Relaxed structures from a DFT study of atomic H adsorbed on Si-terminated PtSi(011) (axes b < a < c) precovered with 5.1 H per nm²

They can include metastable forms and reference structures, such as a clean host or a free molecule. Learned potentials proposed many of the starting structures, and made any amorphous part.

A slab (H9Pt48Si48), relaxed in rev-vdW-DF2 with the first 48 atoms held:
105
Lattice="13.2958 0 0 -5.9615 11.8844 0 0 0 22.5" pbc="T T F"
Si 6.135 1.099 6
Si 12.101 1.52 6
Si 1.321 4.07 6
Si 7.286 4.491 6
Si -3.494 7.041 6
Si 2.472 7.462 6
Si 4.988 10.012 6
Si -2.342 10.433 6
Pt 3.877 0.831 6.859
Pt 8.06 2.352 6.859
Pt -0.938 3.802 6.859
Pt 3.245 5.323 6.859
Pt 7.544 6.773 6.859
Pt -1.569 8.294 6.859
Pt 2.729 9.744 6.859
Pt 6.912 11.265 6.859
Pt 10.164 0.376 7.21
Pt 1.167 1.826 7.21
Pt 5.35 3.347 7.21
Pt 9.648 4.797 7.21
Pt 0.535 6.318 7.21
Pt 4.834 7.768 7.21
Pt -4.279 9.289 7.21
Pt 0.019 10.739 7.21
Si 7.906 0.108 8.069
Si 10.422 2.658 8.069
Si 3.091 3.079 8.069
Si 5.607 5.629 8.069
Si -1.723 6.051 8.069
Si 0.793 8.601 8.069
Si 6.758 9.022 8.069
Si -4.021 11.572 8.069
Si 4.608 0.151 9.099
Si 7.124 2.701 9.099
Si -0.206 3.122 9.099
Si 2.31 5.672 9.099
Si 8.275 6.093 9.099
Si -2.505 8.643 9.099
Si 3.461 9.065 9.099
Si 5.977 11.615 9.099
Pt 0.567 0.984 9.958
Pt 4.866 2.433 9.958
Pt 9.049 3.955 9.958
Pt 0.051 5.405 9.958
Pt 4.234 6.926 9.958
Pt 8.533 8.376 9.958
Pt -0.58 9.897 9.958
Pt 3.719 11.347 9.958
Pt 6.93 0.469 10.254
Pt 11.176 1.951 10.256
Pt 2.12 3.445 10.253
Pt 6.365 4.927 10.261
Pt -2.681 6.403 10.262
Pt 1.551 7.897 10.26
Pt 5.791 9.383 10.263
Pt -3.264 10.871 10.261
Si 2.848 1.299 11.08
Si 8.921 1.652 11.066
Si -1.947 4.254 11.125
Si 4.12 4.613 11.074
Si 6.515 7.239 11.08
Si -0.694 7.584 11.075
Si 1.698 10.209 11.076
Si 7.786 10.559 11.082
Si -0.458 1.202 12.296
Si 5.496 1.629 12.301
Si 8.035 4.179 12.286
Si 0.661 4.599 12.306
Si 3.219 7.132 12.295
Si 9.159 7.573 12.297
Si -1.595 10.111 12.296
Si 4.345 10.527 12.292
Pt 10.485 0.965 12.999
Pt 1.53 2.398 13.009
Pt 5.689 3.938 13.043
Pt 10.013 5.378 13.04
Pt 0.867 6.901 13.042
Pt -3.945 9.883 13.045
Pt 0.384 11.314 13.04
Pt 2.99 4.849 13.147
Pt -1.826 7.825 13.144
Pt 5.193 8.337 13.052
Pt 3.553 0.403 13.162
Pt 7.808 1.892 13.155
Pt 7.218 6.35 13.163
Pt 2.405 9.307 13.155
Pt 6.647 10.796 13.155
Pt -1.237 3.381 13.354
Si 1.277 0.146 14.095
Si 3.785 2.714 14.1
Si 9.747 3.15 14.099
Si 4.947 6.085 14.108
Si 7.447 8.661 14.11
Si 0.134 9.059 14.098
Si 2.633 11.621 14.089
Si -1.028 5.719 14.169
H -0.95 2.907 14.885
H 2.915 11.437 15.548
H 0.995 0.316 15.556
H 4.034 2.534 15.566
H 9.484 3.24 15.567
H -0.787 5.697 15.644
H 4.657 6.224 15.57
H 7.712 8.47 15.571
H -0.155 9.198 15.56

A slab (H9Pt48Si48), relaxed in rev-vdW-DF2 with the first 48 atoms held:
105
Lattice="13.2958 0 0 -5.9615 11.8844 0 0 0 22.5" pbc="T T F"
Si 6.135 1.099 6
Si 12.101 1.52 6
Si 1.321 4.07 6
Si 7.286 4.491 6
Si -3.494 7.041 6
Si 2.472 7.462 6
Si 4.988 10.012 6
Si -2.342 10.433 6
Pt 3.877 0.831 6.859
Pt 8.06 2.352 6.859
Pt -0.938 3.802 6.859
Pt 3.245 5.323 6.859
Pt 7.544 6.773 6.859
Pt -1.569 8.294 6.859
Pt 2.729 9.744 6.859
Pt 6.912 11.265 6.859
Pt 10.164 0.376 7.21
Pt 1.167 1.826 7.21
Pt 5.35 3.347 7.21
Pt 9.648 4.797 7.21
Pt 0.535 6.318 7.21
Pt 4.834 7.768 7.21
Pt -4.279 9.289 7.21
Pt 0.019 10.739 7.21
Si 7.906 0.108 8.069
Si 10.422 2.658 8.069
Si 3.091 3.079 8.069
Si 5.607 5.629 8.069
Si -1.723 6.051 8.069
Si 0.793 8.601 8.069
Si 6.758 9.022 8.069
Si -4.021 11.572 8.069
Si 4.608 0.151 9.099
Si 7.124 2.701 9.099
Si -0.206 3.122 9.099
Si 2.31 5.672 9.099
Si 8.275 6.093 9.099
Si -2.505 8.643 9.099
Si 3.461 9.065 9.099
Si 5.977 11.615 9.099
Pt 0.567 0.984 9.958
Pt 4.866 2.433 9.958
Pt 9.049 3.955 9.958
Pt 0.051 5.405 9.958
Pt 4.234 6.926 9.958
Pt 8.533 8.376 9.958
Pt -0.58 9.897 9.958
Pt 3.719 11.347 9.958
Pt 6.93 0.469 10.254
Pt 11.175 1.952 10.256
Pt 2.12 3.445 10.253
Pt 6.365 4.927 10.261
Pt -2.681 6.403 10.262
Pt 1.552 7.897 10.26
Pt 5.791 9.383 10.263
Pt -3.264 10.871 10.261
Si 2.848 1.299 11.08
Si 8.921 1.652 11.067
Si -1.947 4.254 11.124
Si 4.12 4.613 11.074
Si 6.515 7.239 11.08
Si -0.694 7.584 11.076
Si 1.698 10.209 11.076
Si 7.786 10.559 11.082
Si -0.458 1.202 12.296
Si 5.496 1.629 12.301
Si 8.035 4.179 12.286
Si 0.661 4.599 12.306
Si 3.219 7.132 12.295
Si 9.159 7.573 12.297
Si -1.595 10.111 12.296
Si 4.345 10.527 12.293
Pt 10.485 0.965 12.999
Pt 1.53 2.398 13.009
Pt 5.689 3.938 13.042
Pt 10.013 5.378 13.04
Pt 0.867 6.901 13.042
Pt -3.945 9.883 13.045
Pt 0.384 11.314 13.04
Pt 2.989 4.849 13.147
Pt -1.826 7.825 13.144
Pt 5.194 8.337 13.052
Pt 3.553 0.403 13.162
Pt 7.808 1.892 13.155
Pt 7.218 6.35 13.163
Pt 2.405 9.307 13.155
Pt 6.647 10.796 13.155
Pt -1.238 3.38 13.354
Si 1.277 0.147 14.095
Si 3.785 2.714 14.1
Si 9.747 3.151 14.098
Si 4.947 6.085 14.108
Si 7.447 8.661 14.11
Si 0.134 9.059 14.098
Si 2.633 11.621 14.089
Si -1.028 5.718 14.169
H -0.948 2.905 14.883
H 2.914 11.437 15.548
H 0.997 0.315 15.557
H 4.034 2.534 15.566
H 9.484 3.24 15.567
H -0.787 5.696 15.645
H 4.657 6.224 15.57
H 7.712 8.47 15.571
H -0.155 9.199 15.56

A slab (H9Pt48Si48), relaxed in rev-vdW-DF2 with the first 48 atoms held:
105
Lattice="13.2958 0 0 -5.9615 11.8844 0 0 0 22.5" pbc="T T F"
Si 6.135 1.099 6
Si 12.101 1.52 6
Si 1.321 4.07 6
Si 7.286 4.491 6
Si -3.494 7.041 6
Si 2.472 7.462 6
Si 4.988 10.012 6
Si -2.342 10.433 6
Pt 3.877 0.831 6.859
Pt 8.06 2.352 6.859
Pt -0.938 3.802 6.859
Pt 3.245 5.323 6.859
Pt 7.544 6.773 6.859
Pt -1.569 8.294 6.859
Pt 2.729 9.744 6.859
Pt 6.912 11.265 6.859
Pt 10.164 0.376 7.21
Pt 1.167 1.826 7.21
Pt 5.35 3.347 7.21
Pt 9.648 4.797 7.21
Pt 0.535 6.318 7.21
Pt 4.834 7.768 7.21
Pt -4.279 9.289 7.21
Pt 0.019 10.739 7.21
Si 7.906 0.108 8.069
Si 10.422 2.658 8.069
Si 3.091 3.079 8.069
Si 5.607 5.629 8.069
Si -1.723 6.051 8.069
Si 0.793 8.601 8.069
Si 6.758 9.022 8.069
Si -4.021 11.572 8.069
Si 4.608 0.151 9.099
Si 7.124 2.701 9.099
Si -0.206 3.122 9.099
Si 2.31 5.672 9.099
Si 8.275 6.093 9.099
Si -2.505 8.643 9.099
Si 3.461 9.065 9.099
Si 5.977 11.615 9.099
Pt 0.567 0.984 9.958
Pt 4.866 2.433 9.958
Pt 9.049 3.955 9.958
Pt 0.051 5.405 9.958
Pt 4.234 6.926 9.958
Pt 8.533 8.376 9.958
Pt -0.58 9.897 9.958
Pt 3.719 11.347 9.958
Pt 6.941 0.473 10.265
Pt 11.18 1.957 10.261
Pt 2.123 3.443 10.26
Pt 6.366 4.928 10.262
Pt -2.692 6.408 10.255
Pt 1.555 7.9 10.265
Pt 5.784 9.382 10.255
Pt -3.277 10.852 10.36
Si 2.845 1.301 11.085
Si 8.937 1.647 11.083
Si -1.962 4.268 11.078
Si 4.122 4.619 11.078
Si 6.521 7.24 11.075
Si -0.688 7.58 11.063
Si 1.709 10.212 11.079
Si 7.756 10.579 11.057
Si -0.441 1.205 12.293
Si 5.529 1.66 12.298
Si 8.053 4.179 12.302
Si 0.692 4.61 12.302
Si 3.228 7.144 12.298
Si 9.183 7.59 12.291
Si -1.55 10.119 12.27
Si 4.355 10.562 12.3
Pt 1.551 2.407 13.045
Pt 5.2 8.356 13.032
Pt 10.512 0.981 13.055
Pt 5.709 3.965 13.055
Pt 10.027 5.383 13.052
Pt 0.889 6.915 13.061
Pt -1.792 7.828 13.133
Pt 6.679 10.795 13.146
Pt 0.398 11.334 13.052
Pt 3.604 0.434 13.16
Pt 7.826 1.897 13.167
Pt -1.247 3.383 13.158
Pt 3.004 4.863 13.158
Pt 7.246 6.369 13.16
Pt 2.42 9.327 13.16
Pt -3.847 9.898 13.212
Si 1.275 0.187 14.087
Si 3.81 2.735 14.108
Si 9.782 3.137 14.117
Si -1.015 5.686 14.112
Si 4.965 6.112 14.104
Si 7.424 8.66 14.117
Si 0.163 9.075 14.104
Si 2.653 11.636 14.116
H -3.461 9.646 14.742
H 1.056 0.309 15.561
H 4.058 2.538 15.572
H 9.506 3.285 15.582
H -0.767 5.498 15.577
H 4.68 6.268 15.566
H 7.651 8.466 15.584
H -0.157 9.224 15.56
H 2.915 11.439 15.577

A slab (H9Pt48Si48), relaxed in rev-vdW-DF2 with the first 48 atoms held:
105
Lattice="13.2958 0 0 -5.9615 11.8844 0 0 0 22.5" pbc="T T F"
Si 6.135 1.099 6
Si 12.101 1.52 6
Si 1.321 4.07 6
Si 7.286 4.491 6
Si -3.494 7.041 6
Si 2.472 7.462 6
Si 4.988 10.012 6
Si -2.342 10.433 6
Pt 3.877 0.831 6.859
Pt 8.06 2.352 6.859
Pt -0.938 3.802 6.859
Pt 3.245 5.323 6.859
Pt 7.544 6.773 6.859
Pt -1.569 8.294 6.859
Pt 2.729 9.744 6.859
Pt 6.912 11.265 6.859
Pt 10.164 0.376 7.21
Pt 1.167 1.826 7.21
Pt 5.35 3.347 7.21
Pt 9.648 4.797 7.21
Pt 0.535 6.318 7.21
Pt 4.834 7.768 7.21
Pt -4.279 9.289 7.21
Pt 0.019 10.739 7.21
Si 7.906 0.108 8.069
Si 10.422 2.658 8.069
Si 3.091 3.079 8.069
Si 5.607 5.629 8.069
Si -1.723 6.051 8.069
Si 0.793 8.601 8.069
Si 6.758 9.022 8.069
Si -4.021 11.572 8.069
Si 4.608 0.151 9.099
Si 7.124 2.701 9.099
Si -0.206 3.122 9.099
Si 2.31 5.672 9.099
Si 8.275 6.093 9.099
Si -2.505 8.643 9.099
Si 3.461 9.065 9.099
Si 5.977 11.615 9.099
Pt 0.567 0.984 9.958
Pt 4.866 2.433 9.958
Pt 9.049 3.955 9.958
Pt 0.051 5.405 9.958
Pt 4.234 6.926 9.958
Pt 8.533 8.376 9.958
Pt -0.58 9.897 9.958
Pt 3.719 11.347 9.958
Pt 6.941 0.47 10.265
Pt 11.181 1.951 10.261
Pt 2.122 3.443 10.26
Pt 6.363 4.928 10.263
Pt -2.69 6.404 10.264
Pt 1.546 7.897 10.269
Pt 5.786 9.384 10.261
Pt -3.274 10.857 10.32
Si 2.844 1.299 11.088
Si 8.938 1.642 11.083
Si -1.957 4.261 11.079
Si 4.119 4.614 11.081
Si 6.51 7.239 11.079
Si -0.7 7.581 11.099
Si 1.709 10.209 11.079
Si 7.771 10.569 11.066
Si 9.158 7.551 12.248
Si -1.55 10.124 12.246
Si -0.434 1.19 12.305
Si 5.512 1.634 12.298
Si 8.043 4.161 12.3
Si 0.686 4.607 12.306
Si 3.215 7.134 12.302
Si 4.371 10.546 12.305
Pt 10.52 0.965 13.049
Pt 1.547 2.396 13.043
Pt 5.692 3.939 13.05
Pt 10.022 5.378 13.04
Pt 5.201 8.339 13.042
Pt 0.86 6.921 13.06
Pt 0.4 11.323 13.053
Pt 3.58 0.395 13.16
Pt 7.823 1.883 13.166
Pt -1.248 3.377 13.162
Pt 2.994 4.853 13.16
Pt 7.23 6.338 13.156
Pt -1.807 7.874 13.233
Pt 2.423 9.317 13.159
Pt -3.893 9.822 13.171
Pt 6.704 10.772 13.163
Si 1.304 0.152 14.115
Si 3.795 2.712 14.109
Si 9.781 3.123 14.111
Si -1.034 5.694 14.125
Si 4.957 6.09 14.112
Si 7.42 8.619 14.135
Si 0.183 9.094 14.144
Si 2.657 11.627 14.115
H -2.953 8.932 14.352
H 1.025 0.332 15.574
H 4.048 2.517 15.572
H 9.5 3.279 15.573
H -0.772 5.463 15.581
H 4.675 6.248 15.573
H 7.659 8.417 15.6
H -0.071 9.273 15.609
H 2.921 11.428 15.575

A slab (H9Pt48Si48), relaxed in rev-vdW-DF2 with the first 48 atoms held:
105
Lattice="13.2958 0 0 -5.9615 11.8844 0 0 0 22.5" pbc="T T F"
Si 6.135 1.099 6
Si 12.101 1.52 6
Si 1.321 4.07 6
Si 7.286 4.491 6
Si -3.494 7.041 6
Si 2.472 7.462 6
Si 4.988 10.012 6
Si -2.342 10.433 6
Pt 3.877 0.831 6.859
Pt 8.06 2.352 6.859
Pt -0.938 3.802 6.859
Pt 3.245 5.323 6.859
Pt 7.544 6.773 6.859
Pt -1.569 8.294 6.859
Pt 2.729 9.744 6.859
Pt 6.912 11.265 6.859
Pt 10.164 0.376 7.21
Pt 1.167 1.826 7.21
Pt 5.35 3.347 7.21
Pt 9.648 4.797 7.21
Pt 0.535 6.318 7.21
Pt 4.834 7.768 7.21
Pt -4.279 9.289 7.21
Pt 0.019 10.739 7.21
Si 7.906 0.108 8.069
Si 10.422 2.658 8.069
Si 3.091 3.079 8.069
Si 5.607 5.629 8.069
Si -1.723 6.051 8.069
Si 0.793 8.601 8.069
Si 6.758 9.022 8.069
Si -4.021 11.572 8.069
Si 4.608 0.151 9.099
Si 7.124 2.701 9.099
Si -0.206 3.122 9.099
Si 2.31 5.672 9.099
Si 8.275 6.093 9.099
Si -2.505 8.643 9.099
Si 3.461 9.065 9.099
Si 5.977 11.615 9.099
Pt 0.567 0.984 9.958
Pt 4.866 2.433 9.958
Pt 9.049 3.955 9.958
Pt 0.051 5.405 9.958
Pt 4.234 6.926 9.958
Pt 8.533 8.376 9.958
Pt -0.58 9.897 9.958
Pt 3.719 11.347 9.958
Pt 6.936 0.473 10.264
Pt 11.179 1.957 10.264
Pt 2.122 3.441 10.261
Pt 6.365 4.918 10.255
Pt -2.692 6.411 10.26
Pt 1.546 7.892 10.255
Pt -3.263 10.867 10.259
Pt 5.779 9.362 10.36
Si 2.852 1.297 11.077
Si 8.934 1.648 11.078
Si -1.963 4.268 11.082
Si 4.119 4.616 11.074
Si 6.551 7.218 11.057
Si -0.695 7.585 11.076
Si 1.694 10.209 11.062
Si 7.793 10.553 11.084
Si -0.428 1.222 12.297
Si 5.506 1.625 12.296
Si 8.055 4.165 12.299
Si 0.693 4.608 12.3
Si 3.235 7.148 12.29
Si 9.178 7.567 12.291
Si -1.584 10.107 12.301
Si 4.346 10.572 12.27
Pt 10.519 0.975 13.049
Pt 5.704 3.932 13.03
Pt 0.883 6.912 13.049
Pt -3.937 9.887 13.04
Pt 1.553 2.417 13.051
Pt 10.028 5.372 13.052
Pt 7.222 6.345 13.145
Pt 2.405 9.327 13.131
Pt 0.39 11.316 13.056
Pt 3.568 0.401 13.156
Pt 7.818 1.882 13.159
Pt -1.245 3.381 13.166
Pt 3.011 4.869 13.159
Pt -1.811 7.822 13.157
Pt 5.178 8.419 13.21
Pt 6.673 10.836 13.158
Si 1.304 0.168 14.105
Si 3.804 2.715 14.103
Si 9.78 3.125 14.115
Si -1.014 5.687 14.116
Si 4.981 6.055 14.116
Si 7.498 8.644 14.085
Si 0.144 9.063 14.11
Si 2.644 11.636 14.102
H 4.776 8.659 14.739
H 1.018 0.301 15.569
H 4.07 2.528 15.565
H 9.486 3.271 15.575
H -0.76 5.505 15.58
H 4.706 6.172 15.583
H 7.704 8.503 15.56
H -0.135 9.201 15.575
H 2.918 11.417 15.558
